{"formula": "Br1 N3 Sn1 Ti2", "sg": "P4/mmm", "xc": "revPBE", "density of states within about 0.4 eV of the Fermi level [states/eV per atom]": 0.460}
{"formula": "cubic titanium(II) hydride", "case": "W_Ti, 1 out of 16", "xc": "r²SCAN", "density of states within about 0.4 eV of the Fermi level [states/eV per atom]": 0.437}
{"formula": "Pt1 Se2 Te2 Ti1", "sg": "P-3m1", "xc": "LDA", "density of states within about 0.4 eV of the Fermi level [states/eV per atom]": 0.627, "largest spin moment on one atom [μB]": 0.000, "spin polarisation near the Fermi level [%]": 12.80}
{"formula": "Mn1 O4 V1", "sg": "Cmmm", "xc": "RPBE", "density of states within about 0.4 eV of the Fermi level [states/eV per atom]": 0.401, "spin polarisation near the Fermi level [%]": -6.41, "largest spin moment on one atom [μB]": 2.620}
{"formula": "A15 triniobium germanide", "sg": "Pm-3n", "xc": "optB88-vdW", "density of states within about 0.4 eV of the Fermi level [states/eV per atom]": 1.131}
{"formula": "Hf3 N5 Zr2", "sg": "R-3m", "case": "Cl_N (site 1 of 3), Cl doping level: 6.67%", "xc": "PBEsol", "density of states within about 0.4 eV of the Fermi level [states/eV per atom]": 0.332}
{"formula": "Li3Ag3Sn2", "sg": "Pmmm", "case": "Au substituting for Li (next to 6 Ag, 2 Li and 4 Sn), 1 in 12", "xc": "PBEsol", "density of states within about 0.4 eV of the Fermi level [states/eV per atom]": 0.298}
{"formula": "Fe3Co2Pt", "sg": "P2/m", "xc": "PBE", "density of states within about 0.4 eV of the Fermi level [states/eV per atom]": 0.840, "spin polarisation near the Fermi level [%]": -59.80, "largest spin moment on one atom [μB]": 2.869}